AuPd6Cr [No. 123]
functional: DFT (r2SCAN)
ρλ along the worst axis: 16.2 ×10⁻¹⁶ Ω m²

C15H13ClN4O4 [P-1]
functional: r2SCAN+rVV10
electron density-of-states effective mass: 5.6 mₑ
effective DOS N_c (T = 300 K): 3.3e+20 cm^-3
CB1–CB2 separation: 0.06 eV
hole effective mass: 4.8 mₑ
density of states effective mass of holes: 8.1 mₑ
N_v at room temperature: 5.8e+20 cm^-3

Ir4RhY5 [No. 123]
functional: DFT (r2SCAN)
ρλ along the worst axis: 38.8 ×10⁻¹⁶ Ω m²

Rh3NiSc2 [No. 166]
functional: DFT (r2SCAN)
V_zz at the Sc nucleus: -0.41 ×10²¹ V/m²
Sc quadrupolar asymmetry parameter η_Q: 0.00
size of the Sc NMR quadrupolar coupling C_Q: 2.17 MHz
maximum scandium nuclear quadrupole resonance (NQR) frequency: 0.464 MHz
V_zz at the Ni nucleus: -0.92 ×10²¹ V/m²
Ni quadrupolar asymmetry parameter η_Q: 0.00

Fe4Te3Se [C2]
functional: r2SCAN+rVV10
volume: 24.2 Å³/atom

Sn8PdLa4 [No. 25]
functional: DFT (r2SCAN)
bulk elastic modulus: 58 GPa

ordered Mg0.5Zn0.5Te [No. 26]
functional: r2SCAN+SOC
spin-splitting energy ΔE (VB): 0.00 meV
spin-splitting coefficient α_VB: 0.06 eV Å
CB spin splitting: 0.00 meV
conduction-band spin-splitting coefficient α: 0.18 eV Å

La3Ba5Se8 [No. 166]
functional: r2SCAN+rVV10
average interband dielectric loss factor ε″ over the 800–2500 nm band: 1.1

NdIBr2 [No. 12]
functional: r2SCAN+rVV10
remark: 4f levels left out
calculated direct gap E_g^dir: 3.60 eV
calculated band gap including spin-orbit coupling: 3.16 eV
calculated lowest direct bandgap including spin-orbit interaction: 3.47 eV

HoDyK2Se4 [No. 10]
functional: r2SCAN+rVV10
nearest-neighbour Ho–Se distance: 2.86 Å
nearest-neighbour Dy–Se distance: 2.87 Å
nearest-neighbour K–Se distance: 3.26 Å

K3EuAs2O8 [No. 11]
functional: DFT (r2SCAN)
Bader volume averaged over K sites: 18.9 Å³
Bader volume averaged over Eu sites: 15.1 Å³
Bader volume averaged over As sites: 7.6 Å³
Bader volume averaged over O sites: 16.3 Å³

Zn2AgRhBa4 [No. 187]
functional: r2SCAN+rVV10
V_zz at the Rh nucleus: 6.30 ×10²¹ V/m²
Rh quadrupolar asymmetry parameter η_Q: 0.00
V_zz at the Ag nucleus: 9.33 ×10²¹ V/m²
Ag quadrupolar asymmetry parameter η_Q: 0.00

Ni4MgSc5 [No. 123]
functional: DFT (r2SCAN)
volume: 17.2 Å³/atom

V(CO3)2 [I-42d]
functional: r2SCAN+U
formation energy relative to the convex hull: 73 meV per atom
D_calc: 2.65 g/cm³

Al6Zn2Rh [No. 189]
functional: DFT (r2SCAN)
interband part of Im ε(ω) at a photon energy of 0.5 eV: 61
interband part of Im ε(ω) at a photon energy of 0.75 eV: 43
interband part of Im ε(ω) at a photon energy of 1 eV: 35
interband part of Im ε(ω) at a photon energy of 1.25 eV: 41
interband part of Im ε(ω) at a photon energy of 1.5 eV: 37
interband part of Im ε(ω) at a photon energy of 2 eV: 39

SnAgNb4C2 [No. 187]
functional: DFT (r2SCAN)
volume: 15.6 Å³/atom